Relaxed structures from a DFT study of Cl at the (21-31) twin boundary in hcp Ru

They can include metastable forms and reference structures, such as a clean host or a free molecule. Learned potentials proposed many of the starting structures, and made any amorphous part.

A periodic cell (ClRu167), relaxed in r2SCAN with the first 24 atoms held:
168
Lattice="8.6692 6.1701 0 -6.474 6.1701 0 0 0 24.8674" pbc="T T T"
Ru -2.416 6.273 0.571
Ru 2.632 6.273 0.571
Ru 7.68 6.273 0.571
Ru -1.919 2.56 0.914
Ru 3.129 2.56 0.914
Ru 1.702 8.73 0.914
Ru -0.534 4.715 1.592
Ru 4.514 4.715 1.592
Ru 3.087 10.885 1.592
Ru 0.551 2.303 1.689
Ru -0.875 8.473 1.689
Ru 4.173 8.473 1.689
Ru -2.361 2.955 23.524
Ru 2.687 2.955 23.524
Ru -3.431 5.287 23.465
Ru 1.617 5.287 23.465
Ru 6.665 5.287 23.465
Ru 1.261 9.125 23.524
Ru 0.234 3.251 24.295
Ru -1.192 9.421 24.295
Ru 3.856 9.421 24.295
Ru -5.105 6.892 24.648
Ru -0.057 6.892 24.648
Ru 4.99 6.892 24.648
Ru -3.015 4.411 2.401
Ru 2.033 4.412 2.403
Ru 0.607 10.582 2.404
Ru -4.113 6.792 2.512
Ru 0.935 6.793 2.511
Ru 5.982 6.793 2.512
Ru -0.155 0.362 3.261
Ru -1.582 6.53 3.259
Ru 3.465 6.53 3.261
Ru -1.239 2.758 3.477
Ru 3.807 2.757 3.477
Ru 2.382 8.927 3.475
Ru 1.279 2.463 4.154
Ru -0.144 8.633 4.159
Ru 4.904 8.632 4.157
Ru -4.857 4.87 4.257
Ru 0.191 4.868 4.26
Ru 5.238 4.867 4.256
Ru -2.33 4.579 4.993
Ru 2.718 4.581 4.993
Ru 1.287 10.745 4.989
Ru -3.396 6.974 5.131
Ru 1.65 6.974 5.136
Ru 6.701 6.974 5.137
Ru 0.558 0.513 5.88
Ru -0.876 6.689 5.856
Ru 4.174 6.685 5.852
Ru -0.524 2.935 6.017
Ru -1.951 9.103 6.017
Ru 3.099 9.104 6.017
Ru 2.007 2.623 6.728
Ru 0.58 8.792 6.729
Ru 5.631 8.794 6.732
Ru -4.118 5.033 6.878
Ru 0.917 5.049 6.881
Ru 5.968 5.04 6.875
Ru 3.444 4.743 7.64
Ru -1.592 4.752 7.631
Ru 2.03 10.927 7.627
Ru 2.399 7.149 7.755
Ru 7.439 7.147 7.756
Ru -2.659 7.153 7.76
Ru -5.186 6.851 8.44
Ru -0.143 6.861 8.477
Ru 4.913 6.859 8.475
Ru 0.205 3.092 8.602
Ru -1.217 9.273 8.596
Ru 3.829 9.269 8.593
Ru -2.295 2.808 9.284
Ru 2.747 2.827 9.254
Ru 1.341 8.99 9.278
Ru -3.411 5.177 9.53
Ru 1.62 5.204 9.515
Ru 6.666 5.19 9.518
Ru 2.697 11.054 10.249
Ru -0.537 1.105 10.344
Ru -0.921 4.914 10.271
Ru 4.136 4.92 10.251
Ru -1.934 7.27 10.292
Ru 3.096 7.293 10.361
Ru 0.581 7.07 11.04
Ru 5.632 7.066 11.025
Ru 0.942 3.29 11.072
Ru -0.457 9.413 11.076
Ru 4.58 9.41 11.082
Cl -4.522 7.402 11.679
Ru -1.612 2.927 11.846
Ru 3.525 2.938 11.848
Ru 1.982 9.095 11.859
Ru 2.254 5.44 12.207
Ru 7.256 5.44 12.202
Ru -2.858 5.451 12.216
Ru -0.459 6.091 12.995
Ru 4.604 6.072 12.996
Ru -5.541 5.953 13.096
Ru 0.465 3.656 13.37
Ru 4.135 9.743 13.366
Ru -0.953 9.79 13.366
Ru -0.919 1.477 14.024
Ru 2.716 7.617 14.033
Ru -2.008 3.88 14.11
Ru 3.044 3.858 14.124
Ru -2.303 7.632 14.079
Ru 1.642 10.029 14.117
Ru 1.564 1.753 14.858
Ru 6.3 5.545 14.945
Ru 0.159 7.929 14.851
Ru 5.202 7.92 14.852
Ru -3.772 5.54 14.983
Ru 1.25 5.553 14.956
Ru -1.271 5.805 15.711
Ru 3.77 5.802 15.699
Ru 2.348 11.98 15.675
Ru -0.198 3.411 15.913
Ru -1.62 9.582 15.919
Ru 3.431 9.581 15.922
Ru -2.708 3.703 16.601
Ru 2.335 3.706 16.604
Ru 0.91 9.879 16.598
Ru -3.044 7.472 16.711
Ru 2.004 7.475 16.704
Ru 7.051 7.47 16.703
Ru 0.905 1.594 17.434
Ru -0.521 7.767 17.437
Ru 4.526 7.764 17.437
Ru -4.507 5.367 17.582
Ru 0.545 5.368 17.581
Ru 5.594 5.368 17.58
Ru -1.978 5.658 18.3
Ru 3.072 5.659 18.298
Ru 1.642 11.828 18.303
Ru -0.9 3.238 18.463
Ru 4.149 3.241 18.466
Ru 2.719 9.411 18.462
Ru 1.618 3.549 19.173
Ru -3.43 3.551 19.175
Ru 0.192 9.722 19.173
Ru -3.774 7.302 19.325
Ru 1.275 7.302 19.322
Ru 6.323 7.304 19.322
Ru 0.176 1.417 20.071
Ru -1.25 7.587 20.073
Ru 3.797 7.587 20.072
Ru -5.242 5.195 20.201
Ru -0.194 5.195 20.201
Ru 4.853 5.196 20.2
Ru -2.71 5.49 20.918
Ru 2.339 5.49 20.917
Ru 7.386 5.491 20.917
Ru -1.622 3.073 21.036
Ru 3.426 3.074 21.037
Ru 1.999 9.244 21.036
Ru 0.877 3.37 21.722
Ru -0.549 9.54 21.722
Ru 4.499 9.539 21.721
Ru -4.461 7.16 21.972
Ru 0.587 7.16 21.972
Ru 5.635 7.16 21.973
Ru -0.503 1.275 22.703
Ru -1.929 7.445 22.701
Ru 3.119 7.446 22.701
Ru -0.889 5.059 22.799
Ru 4.158 5.06 22.799
Ru 2.731 11.229 22.801

A periodic cell (ClRu167), relaxed in r2SCAN with the first 24 atoms held:
168
Lattice="8.6692 6.1701 0 -6.474 6.1701 0 0 0 24.8674" pbc="T T T"
Ru -2.416 6.273 0.571
Ru 2.632 6.273 0.571
Ru 7.68 6.273 0.571
Ru -1.919 2.56 0.914
Ru 3.129 2.56 0.914
Ru 1.702 8.73 0.914
Ru -0.534 4.715 1.592
Ru 4.514 4.715 1.592
Ru 3.087 10.885 1.592
Ru 0.551 2.303 1.689
Ru -0.875 8.473 1.689
Ru 4.173 8.473 1.689
Ru -2.361 2.955 23.524
Ru 2.687 2.955 23.524
Ru -3.431 5.287 23.465
Ru 1.617 5.287 23.465
Ru 6.665 5.287 23.465
Ru 1.261 9.125 23.524
Ru 0.234 3.251 24.295
Ru -1.192 9.421 24.295
Ru 3.856 9.421 24.295
Ru -5.105 6.892 24.648
Ru -0.057 6.892 24.648
Ru 4.99 6.892 24.648
Ru -3.016 4.411 2.404
Ru 2.032 4.411 2.406
Ru 0.606 10.582 2.403
Ru -4.115 6.793 2.513
Ru 0.935 6.794 2.515
Ru 5.981 6.792 2.512
Ru -0.161 0.36 3.262
Ru -1.583 6.528 3.255
Ru 3.466 6.53 3.266
Ru -1.244 2.756 3.477
Ru 3.805 2.755 3.48
Ru 2.378 8.924 3.478
Ru 1.277 2.462 4.163
Ru -0.147 8.629 4.164
Ru 4.9 8.634 4.162
Ru -4.862 4.866 4.262
Ru 0.187 4.867 4.26
Ru 5.236 4.864 4.261
Ru -2.336 4.575 4.996
Ru 2.709 4.58 4.996
Ru 1.284 10.743 4.992
Ru -3.397 6.966 5.13
Ru 1.642 6.976 5.144
Ru 6.692 6.974 5.139
Ru 0.546 0.514 5.869
Ru -0.876 6.677 5.861
Ru 4.168 6.68 5.865
Ru -0.538 2.937 6.024
Ru -1.946 9.096 6.019
Ru 3.09 9.101 6.022
Ru 1.965 2.603 6.699
Ru 0.579 8.789 6.735
Ru 5.618 8.794 6.739
Ru -4.127 5.037 6.883
Ru 0.908 5.037 6.904
Ru 5.976 5.039 6.878
Ru -1.608 4.749 7.638
Ru 3.454 4.82 7.613
Ru 2.027 10.936 7.637
Ru -2.647 7.094 7.762
Ru 7.421 7.149 7.763
Ru 2.383 7.164 7.766
Ru -5.247 6.787 8.484
Ru 4.898 6.849 8.49
Ru -0.142 6.852 8.498
Ru 0.14 3.111 8.626
Ru -1.19 9.29 8.605
Ru 3.821 9.276 8.61
Cl 2.959 2.845 8.814
Ru -2.304 2.807 9.297
Ru 1.324 8.981 9.294
Ru 6.662 5.192 9.54
Ru -3.44 5.203 9.566
Ru 1.61 5.22 9.581
Ru -0.894 4.873 10.281
Ru 2.695 11.063 10.284
Ru -0.526 1.12 10.371
Ru 4.18 4.986 10.376
Ru -1.899 7.231 10.432
Ru 3.093 7.316 10.382
Ru 0.608 7.051 11.043
Ru 5.632 7.064 11.023
Ru 1.011 3.196 11.09
Ru -4.465 7.089 11.062
Ru -0.49 9.389 11.095
Ru 4.572 9.405 11.102
Ru 3.398 2.934 11.822
Ru -1.64 2.922 11.86
Ru 1.962 9.103 11.876
Ru -2.797 5.435 12.231
Ru 2.254 5.449 12.225
Ru 7.291 5.465 12.222
Ru -5.483 6.053 12.996
Ru -0.442 6.082 13.006
Ru 4.616 6.053 13.029
Ru 0.465 3.643 13.338
Ru -0.908 9.771 13.355
Ru 4.118 9.773 13.364
Ru -0.885 1.457 14.023
Ru -2.317 7.625 14.031
Ru 2.734 7.626 14.036
Ru -1.99 3.86 14.128
Ru 3.072 3.852 14.099
Ru 1.65 10.043 14.129
Ru 1.59 1.761 14.825
Ru 0.169 7.929 14.846
Ru 5.215 7.929 14.846
Ru -3.789 5.549 14.949
Ru 1.263 5.546 14.944
Ru 6.315 5.551 14.955
Ru -1.27 5.814 15.693
Ru 3.779 5.804 15.692
Ru 2.358 11.984 15.697
Ru -0.179 3.413 15.903
Ru -1.611 9.585 15.907
Ru 3.441 9.588 15.921
Ru -2.7 3.712 16.602
Ru 2.344 3.711 16.59
Ru 0.919 9.88 16.6
Ru -3.038 7.475 16.692
Ru 2.012 7.474 16.695
Ru 7.06 7.477 16.697
Ru 0.914 1.598 17.427
Ru -0.515 7.769 17.429
Ru 4.535 7.764 17.432
Ru -4.497 5.372 17.578
Ru 0.552 5.369 17.572
Ru 5.598 5.369 17.574
Ru -1.971 5.66 18.293
Ru 3.076 5.659 18.293
Ru 1.65 11.831 18.296
Ru -0.892 3.241 18.461
Ru 4.154 3.24 18.456
Ru 2.729 9.41 18.46
Ru -3.425 3.552 19.171
Ru 1.624 3.553 19.168
Ru 0.197 9.723 19.171
Ru -3.767 7.305 19.318
Ru 1.28 7.305 19.318
Ru 6.329 7.305 19.318
Ru 0.181 1.419 20.068
Ru -1.245 7.59 20.069
Ru 3.802 7.589 20.069
Ru -5.238 5.197 20.197
Ru -0.191 5.197 20.196
Ru 4.857 5.197 20.196
Ru -2.706 5.492 20.914
Ru 2.341 5.492 20.913
Ru 7.39 5.492 20.914
Ru -1.618 3.074 21.032
Ru 3.429 3.075 21.033
Ru 2.003 9.244 21.034
Ru 0.881 3.371 21.717
Ru -0.546 9.541 21.718
Ru 4.501 9.541 21.719
Ru -4.458 7.161 21.969
Ru 0.589 7.161 21.97
Ru 5.637 7.161 21.97
Ru -0.5 1.277 22.698
Ru -1.927 7.446 22.699
Ru 3.121 7.446 22.699
Ru -0.889 5.06 22.797
Ru 4.159 5.06 22.797
Ru 2.733 11.231 22.798

A periodic cell (ClRu168), relaxed in r2SCAN with the first 24 atoms held:
169
Lattice="8.6692 6.1701 0 -6.474 6.1701 0 0 0 24.8674" pbc="T T T"
Ru -2.416 6.273 0.571
Ru 2.632 6.273 0.571
Ru 7.68 6.273 0.571
Ru -1.919 2.56 0.914
Ru 3.129 2.56 0.914
Ru 1.702 8.73 0.914
Ru -0.534 4.715 1.592
Ru 4.514 4.715 1.592
Ru 3.087 10.885 1.592
Ru 0.551 2.303 1.689
Ru -0.875 8.473 1.689
Ru 4.173 8.473 1.689
Ru -2.361 2.955 23.524
Ru 2.687 2.955 23.524
Ru -3.431 5.287 23.465
Ru 1.617 5.287 23.465
Ru 6.665 5.287 23.465
Ru 1.261 9.125 23.524
Ru 0.234 3.251 24.295
Ru -1.192 9.421 24.295
Ru 3.856 9.421 24.295
Ru -5.105 6.892 24.648
Ru -0.057 6.892 24.648
Ru 4.99 6.892 24.648
Ru -3.016 4.411 2.389
Ru 2.031 4.412 2.392
Ru 0.604 10.581 2.393
Ru -4.117 6.79 2.5
Ru 0.933 6.791 2.503
Ru 5.978 6.79 2.501
Ru -0.162 0.359 3.244
Ru -1.585 6.53 3.249
Ru 3.462 6.53 3.252
Ru -1.243 2.757 3.465
Ru 3.806 2.756 3.467
Ru 2.379 8.926 3.469
Ru 1.281 2.462 4.145
Ru -0.146 8.631 4.149
Ru 4.9 8.63 4.149
Ru -4.862 4.864 4.236
Ru 0.189 4.865 4.244
Ru 5.237 4.866 4.246
Ru -2.336 4.577 4.974
Ru 2.714 4.577 4.977
Ru 1.286 10.746 4.98
Ru -3.401 6.972 5.12
Ru 1.649 6.973 5.124
Ru 6.694 6.972 5.121
Ru 0.549 0.508 5.826
Ru -0.878 6.682 5.838
Ru 4.172 6.684 5.842
Ru -0.53 2.931 5.992
Ru -1.954 9.104 6.003
Ru 3.094 9.102 6.005
Ru 2 2.62 6.708
Ru 0.577 8.793 6.715
Ru 5.625 8.789 6.716
Ru -4.128 5.032 6.852
Ru 0.928 5.043 6.856
Ru 5.968 5.04 6.865
Ru -1.598 4.749 7.596
Ru 3.455 4.758 7.601
Ru 2.018 10.922 7.606
Ru -2.654 7.148 7.726
Ru 7.437 7.148 7.726
Ru 2.395 7.151 7.737
Ru -5.199 6.84 8.414
Ru -0.132 6.862 8.443
Ru 4.91 6.853 8.462
Ru 0.194 3.1 8.569
Ru -1.226 9.274 8.575
Ru 3.818 9.265 8.585
Ru -2.304 2.797 9.264
Ru 2.757 2.81 9.251
Ru 1.318 8.973 9.262
Ru -3.415 5.153 9.453
Ru 1.622 5.2 9.476
Ru 6.664 5.187 9.52
Ru -0.917 4.917 10.218
Ru 4.123 4.907 10.244
Ru -0.554 1.116 10.298
Ru -1.924 7.282 10.3
Ru 3.094 7.287 10.342
Ru 2.708 11.079 10.259
Ru -4.434 6.987 10.841
Ru 0.915 3.295 10.982
Ru 0.586 7.067 11.014
Ru 5.629 7.064 11.029
Ru -0.473 9.405 11.071
Ru 4.572 9.397 11.073
Ru 3.456 2.91 11.841
Ru 1.979 9.099 11.848
Ru -1.64 2.955 11.854
Ru -2.797 5.449 12.188
Ru 2.232 5.434 12.206
Ru 7.252 5.44 12.197
Cl 1.553 1.893 12.754
Ru -0.444 6.119 12.983
Ru 4.611 6.062 13.012
Ru -5.538 5.856 13.053
Ru 0.404 3.742 13.447
Ru 4.157 9.704 13.351
Ru -0.922 9.768 13.362
Ru -0.967 1.469 14.07
Ru -2.023 3.874 14.147
Ru 3.108 3.92 14.149
Ru -2.28 7.644 14.117
Ru 2.718 7.613 14.051
Ru 1.656 10.032 14.122
Ru 0.162 7.939 14.873
Ru 5.203 7.912 14.873
Ru 1.616 1.767 14.988
Ru -3.776 5.519 15.006
Ru 6.31 5.541 14.965
Ru 1.255 5.577 14.981
Ru -1.275 5.809 15.737
Ru 3.777 5.81 15.728
Ru 2.342 11.977 15.719
Ru -1.607 9.581 15.943
Ru 3.438 9.582 15.936
Ru -0.205 3.408 15.952
Ru -2.714 3.708 16.635
Ru 2.336 3.7 16.622
Ru 0.916 9.881 16.611
Ru 2.011 7.479 16.725
Ru 7.052 7.473 16.733
Ru -3.034 7.466 16.754
Ru 0.901 1.594 17.496
Ru -0.512 7.768 17.459
Ru 4.531 7.766 17.458
Ru -4.506 5.368 17.604
Ru 0.554 5.37 17.6
Ru 5.599 5.372 17.6
Ru -1.973 5.657 18.321
Ru 3.078 5.665 18.321
Ru 1.643 11.827 18.32
Ru -0.9 3.242 18.495
Ru 4.152 3.245 18.48
Ru 2.724 9.413 18.476
Ru -3.428 3.552 19.191
Ru 1.621 3.552 19.193
Ru 0.195 9.723 19.186
Ru 1.279 7.304 19.339
Ru 6.325 7.304 19.341
Ru -3.768 7.305 19.352
Ru 0.176 1.416 20.096
Ru -1.246 7.588 20.086
Ru 3.799 7.587 20.086
Ru -5.241 5.196 20.216
Ru -0.192 5.197 20.216
Ru 4.855 5.197 20.215
Ru -2.706 5.49 20.931
Ru 2.343 5.491 20.929
Ru 7.388 5.49 20.932
Ru 3.429 3.074 21.048
Ru 2.001 9.244 21.046
Ru -1.621 3.073 21.052
Ru 0.877 3.37 21.734
Ru -0.547 9.541 21.729
Ru 4.497 9.54 21.733
Ru -4.46 7.16 21.985
Ru 0.587 7.161 21.98
Ru 5.634 7.161 21.983
Ru -0.504 1.274 22.717
Ru -1.928 7.445 22.712
Ru 3.118 7.446 22.71
Ru -0.889 5.061 22.81
Ru 4.158 5.061 22.81
Ru 2.732 11.23 22.81

A slab (ClRu168, net moment 6.7 μB), relaxed in r2SCAN with the first 24 atoms held:
169
Lattice="8.6692 6.1701 0 -6.474 6.1701 0 0 0 36.56" pbc="T T F"
Ru -3.426 5.297 16.71
Ru 1.621 5.297 16.71
Ru 6.669 5.297 16.71
Ru -2.357 2.965 16.772
Ru 2.691 2.965 16.772
Ru 1.265 9.135 16.772
Ru 0.242 3.263 17.549
Ru -1.184 9.433 17.549
Ru 3.864 9.433 17.549
Ru -5.107 6.9 17.895
Ru -0.059 6.9 17.895
Ru 4.989 6.9 17.895
Ru -2.416 6.271 18.692
Ru 2.632 6.271 18.692
Ru 7.679 6.271 18.692
Ru -1.924 2.556 19.03
Ru 3.123 2.556 19.03
Ru 1.697 8.726 19.03
Ru -0.541 4.71 19.712
Ru 4.506 4.71 19.712
Ru 3.08 10.88 19.712
Ru 0.541 2.297 19.809
Ru -0.885 8.467 19.809
Ru 4.162 8.467 19.809
Ru -5.607 5.982 6.497
Ru -0.559 5.982 6.497
Ru 4.488 5.982 6.497
Ru 0.575 3.576 6.624
Ru -0.851 9.746 6.624
Ru 4.197 9.746 6.624
Ru -1.929 3.941 7.256
Ru 3.119 3.941 7.256
Ru 1.692 10.111 7.256
Ru -0.891 1.531 7.42
Ru -2.317 7.701 7.42
Ru 2.73 7.701 7.42
Ru 1.646 1.753 8.11
Ru 0.22 7.923 8.11
Ru 5.267 7.923 8.11
Ru -3.785 5.565 8.198
Ru 1.263 5.565 8.199
Ru 6.31 5.565 8.199
Ru -1.263 5.819 8.944
Ru 3.785 5.819 8.944
Ru 2.359 11.989 8.944
Ru -0.165 3.411 9.081
Ru -1.591 9.581 9.081
Ru 3.457 9.581 9.081
Ru -2.7 3.725 9.815
Ru 2.347 3.725 9.815
Ru 0.921 9.895 9.815
Ru -3.04 7.487 9.979
Ru 2.008 7.487 9.979
Ru 7.055 7.487 9.979
Ru 0.909 1.616 10.702
Ru -0.517 7.786 10.702
Ru 4.53 7.786 10.702
Ru -4.491 5.386 10.828
Ru 0.556 5.386 10.828
Ru 5.604 5.386 10.828
Ru -1.967 5.671 11.559
Ru 3.081 5.671 11.559
Ru 1.655 11.841 11.559
Ru -0.89 3.261 11.707
Ru 4.158 3.261 11.707
Ru 2.732 9.431 11.707
Ru -3.419 3.569 12.402
Ru 1.629 3.568 12.402
Ru 0.202 9.739 12.402
Ru -3.765 7.316 12.572
Ru 1.283 7.316 12.572
Ru 6.331 7.316 12.572
Ru 0.184 1.429 13.315
Ru -1.242 7.599 13.315
Ru 3.806 7.6 13.315
Ru -5.232 5.206 13.444
Ru -0.184 5.205 13.444
Ru 4.863 5.206 13.444
Ru -2.7 5.505 14.168
Ru 2.347 5.504 14.168
Ru 7.395 5.505 14.168
Ru -1.617 3.084 14.281
Ru 3.431 3.084 14.281
Ru 2.004 9.254 14.281
Ru 0.881 3.383 14.972
Ru -0.545 9.553 14.972
Ru 4.503 9.553 14.972
Ru -4.456 7.173 15.224
Ru 0.592 7.173 15.223
Ru 5.639 7.173 15.223
Ru -0.496 1.285 15.956
Ru -0.884 5.07 16.049
Ru 4.164 5.07 16.049
Ru -1.922 7.455 15.956
Ru 3.125 7.455 15.956
Ru 2.737 11.24 16.049
Ru -3.025 4.406 20.518
Ru 2.023 4.407 20.518
Ru 0.597 10.577 20.518
Ru -4.125 6.785 20.627
Ru 0.923 6.786 20.627
Ru 5.971 6.786 20.628
Ru -0.169 0.355 21.378
Ru -1.595 6.525 21.378
Ru 3.452 6.525 21.379
Ru -1.254 2.749 21.593
Ru 3.794 2.749 21.592
Ru 2.368 8.919 21.593
Ru 1.266 2.453 22.278
Ru -0.161 8.624 22.278
Ru 4.888 8.623 22.282
Ru -4.869 4.862 22.374
Ru 0.178 4.862 22.371
Ru 5.226 4.862 22.371
Ru -2.345 4.566 23.109
Ru 2.702 4.566 23.111
Ru 1.276 10.735 23.112
Ru -3.411 6.968 23.261
Ru 1.636 6.968 23.262
Ru 6.683 6.967 23.26
Ru 0.537 0.505 23.981
Ru -0.888 6.675 23.982
Ru 4.159 6.674 23.981
Ru 3.08 9.093 24.15
Ru -0.538 2.926 24.151
Ru -1.965 9.097 24.152
Ru 1.99 2.623 24.861
Ru 0.562 8.793 24.858
Ru 5.608 8.794 24.858
Ru -4.137 5.03 24.987
Ru 0.912 5.031 24.991
Ru 5.957 5.031 24.991
Ru -1.614 4.741 25.732
Ru 3.433 4.742 25.732
Ru 2.01 10.911 25.732
Ru -2.68 7.145 25.863
Ru 2.364 7.146 25.862
Ru 7.411 7.145 25.864
Ru -5.205 6.843 26.58
Ru -0.161 6.847 26.587
Ru 4.891 6.843 26.586
Ru 0.175 3.086 26.746
Ru -1.246 9.263 26.745
Ru 3.81 9.259 26.762
Ru -2.326 2.771 27.475
Ru 2.714 2.765 27.48
Ru 1.284 8.941 27.478
Ru -3.437 5.176 27.608
Ru 1.616 5.175 27.614
Ru 6.668 5.18 27.621
Ru -0.909 4.919 28.346
Ru -0.533 1.125 28.446
Ru 4.145 4.923 28.363
Ru 2.721 11.097 28.352
Ru -1.954 7.271 28.453
Ru 3.097 7.28 28.453
Ru -4.478 7.043 29.131
Ru 0.563 7.056 29.142
Ru 5.608 7.055 29.137
Ru 0.943 3.299 29.297
Ru -0.481 9.465 29.298
Ru 4.557 9.458 29.277
Ru 3.439 2.925 29.944
Ru 2.016 9.108 29.936
Ru -1.576 2.906 29.997
Ru 2.323 5.345 30.065
Ru 7.382 5.35 30.067
Ru -2.691 5.392 30.092
Cl -2.126 4.108 32.022

A slab (ClRu168, net moment 7 μB), relaxed in r2SCAN with the first 24 atoms held:
169
Lattice="8.6692 6.1701 0 -6.474 6.1701 0 0 0 36.56" pbc="T T F"
Ru -3.426 5.297 16.71
Ru 1.621 5.297 16.71
Ru 6.669 5.297 16.71
Ru -2.357 2.965 16.772
Ru 2.691 2.965 16.772
Ru 1.265 9.135 16.772
Ru 0.242 3.263 17.549
Ru -1.184 9.433 17.549
Ru 3.864 9.433 17.549
Ru -5.107 6.9 17.895
Ru -0.059 6.9 17.895
Ru 4.989 6.9 17.895
Ru -2.416 6.271 18.692
Ru 2.632 6.271 18.692
Ru 7.679 6.271 18.692
Ru -1.924 2.556 19.03
Ru 3.123 2.556 19.03
Ru 1.697 8.726 19.03
Ru -0.541 4.71 19.712
Ru 4.506 4.71 19.712
Ru 3.08 10.88 19.712
Ru 0.541 2.297 19.809
Ru -0.885 8.467 19.809
Ru 4.162 8.467 19.809
Ru -5.607 5.982 6.497
Ru -0.559 5.982 6.497
Ru 4.488 5.982 6.497
Ru 0.576 3.576 6.624
Ru -0.851 9.746 6.624
Ru 4.197 9.746 6.624
Ru -1.929 3.941 7.256
Ru 3.119 3.941 7.256
Ru 1.692 10.111 7.256
Ru -0.891 1.531 7.42
Ru -2.317 7.701 7.421
Ru 2.73 7.701 7.42
Ru 1.646 1.753 8.11
Ru 0.22 7.923 8.11
Ru 5.268 7.923 8.11
Ru -3.785 5.565 8.199
Ru 1.263 5.565 8.199
Ru 6.31 5.565 8.199
Ru -1.262 5.819 8.944
Ru 3.785 5.819 8.944
Ru 2.359 11.989 8.944
Ru -0.165 3.411 9.081
Ru -1.591 9.581 9.081
Ru 3.457 9.581 9.081
Ru -2.7 3.725 9.815
Ru 2.347 3.725 9.815
Ru 0.921 9.895 9.815
Ru -3.04 7.487 9.979
Ru 2.008 7.487 9.979
Ru 7.055 7.487 9.979
Ru 0.909 1.616 10.702
Ru -0.517 7.786 10.702
Ru 4.531 7.786 10.702
Ru -4.491 5.386 10.828
Ru 0.557 5.386 10.828
Ru 5.604 5.386 10.828
Ru -1.967 5.671 11.559
Ru 3.081 5.671 11.559
Ru 1.655 11.841 11.559
Ru -0.89 3.261 11.707
Ru 4.158 3.261 11.707
Ru 2.732 9.431 11.707
Ru -3.419 3.568 12.402
Ru 1.629 3.568 12.402
Ru 0.202 9.739 12.402
Ru -3.765 7.316 12.572
Ru 1.283 7.316 12.572
Ru 6.331 7.316 12.572
Ru 0.184 1.429 13.315
Ru -1.242 7.6 13.315
Ru 3.806 7.599 13.315
Ru -5.232 5.206 13.444
Ru -0.184 5.205 13.444
Ru 4.863 5.205 13.444
Ru -2.7 5.505 14.168
Ru 2.348 5.505 14.168
Ru 7.395 5.505 14.168
Ru -1.617 3.084 14.281
Ru 3.431 3.084 14.281
Ru 2.004 9.255 14.281
Ru 0.881 3.383 14.972
Ru -0.545 9.553 14.972
Ru 4.503 9.553 14.971
Ru -4.456 7.173 15.224
Ru 0.591 7.173 15.223
Ru 5.639 7.173 15.223
Ru -0.496 1.285 15.956
Ru -0.884 5.07 16.049
Ru 4.163 5.07 16.049
Ru -1.922 7.455 15.956
Ru 3.125 7.455 15.956
Ru 2.737 11.24 16.049
Ru -3.024 4.407 20.519
Ru 2.024 4.407 20.518
Ru 0.597 10.577 20.518
Ru -4.125 6.786 20.626
Ru 0.923 6.785 20.627
Ru 5.971 6.785 20.627
Ru -0.17 0.356 21.378
Ru -1.596 6.525 21.376
Ru 3.452 6.526 21.382
Ru -1.253 2.749 21.593
Ru 3.794 2.75 21.592
Ru 2.368 8.92 21.593
Ru 1.266 2.454 22.278
Ru -0.16 8.624 22.278
Ru 4.888 8.625 22.278
Ru -4.869 4.863 22.371
Ru 0.179 4.862 22.37
Ru 5.227 4.861 22.37
Ru -2.345 4.565 23.113
Ru 2.702 4.567 23.112
Ru 1.275 10.738 23.11
Ru -3.412 6.968 23.26
Ru 1.636 6.968 23.262
Ru 6.683 6.969 23.261
Ru 0.537 0.504 23.982
Ru -0.888 6.675 23.98
Ru 4.159 6.674 23.975
Ru -0.539 2.924 24.153
Ru -1.965 9.097 24.152
Ru 3.085 9.096 24.15
Ru 1.989 2.624 24.859
Ru 0.563 8.792 24.86
Ru 5.611 8.789 24.866
Ru -4.136 5.031 24.989
Ru 0.909 5.032 24.99
Ru 5.957 5.033 24.995
Ru -1.611 4.738 25.734
Ru 3.434 4.743 25.731
Ru 2.007 10.912 25.728
Ru -2.679 7.145 25.858
Ru 2.374 7.147 25.864
Ru 7.408 7.148 25.87
Ru -5.202 6.845 26.577
Ru 4.898 6.841 26.602
Ru -0.153 6.853 26.574
Ru -1.249 9.261 26.746
Ru 0.176 3.084 26.751
Ru 3.798 9.259 26.751
Ru -2.334 2.764 27.493
Ru 2.715 2.77 27.476
Ru 1.285 8.942 27.471
Ru -3.417 5.176 27.606
Ru 1.615 5.18 27.614
Ru 6.663 5.181 27.633
Ru 2.729 11.095 28.331
Ru -0.508 1.102 28.428
Ru -0.899 4.919 28.373
Ru 4.134 4.918 28.361
Ru -1.942 7.278 28.445
Ru 3.096 7.287 28.448
Ru -4.48 7.057 29.134
Ru 0.57 7.058 29.139
Ru 5.588 7.053 29.16
Ru 0.948 3.297 29.303
Ru -0.49 9.45 29.297
Ru 4.553 9.499 29.301
Ru 3.45 2.925 29.938
Ru 2.005 9.138 29.934
Ru -1.582 2.934 29.956
Ru 2.315 5.34 30.066
Ru -2.734 5.355 30.057
Ru 0.965 11.449 30.092
Cl 6.589 7.106 31.445
